We ran PET-OMAD-S (machine-learned potential) on Ga3 In1 Sb4 (space group P-43m, no. 215) and found that its lowest optical phonon at the zone centre (negative if imaginary) is 44.17 cm⁻¹.